Computed values

With PBE, we obtain for InGa5As2Sb4 in P1, triclinic an a-axis length of 4.339 Å, a lattice parameter b of 7.524 Å and a cell length c of 11.49 Å.

Calculations on BiSb3Se2Te4 in Cm, monoclinic with PBE+D3(BJ) yield a calculated energy of the lowest unoccupied state relative to the highest occupied state of 0.176 eV.